Formula & Space group & Case & Theory & Remark & Separation of the nickel–aluminum neighbours most extended by the load when biaxially strained by 10% [Å] & Separation of the nickel–aluminum neighbours most extended by the load when biaxially strained by 12% [Å] & Separation of the nickel–aluminum neighbours most extended by the load when biaxially strained by 14% [Å] & Separation of the nickel–aluminum neighbours most extended by the load when biaxially strained by 16% [Å] & Separation of the nickel–aluminum neighbours most extended by the load when biaxially strained by 18% [Å] & Separation of the nickel–aluminum neighbours most extended by the load when biaxially strained by 20% [Å] \\
\hline
NiAl & Pm$\bar{3}$m & stretched equally in all directions within (111), thickness unconstrained & r2SCAN & past the first instability in r2SCAN & 2.691 & 2.734 & 2.778 & 2.822 & 2.867 & 2.911 \\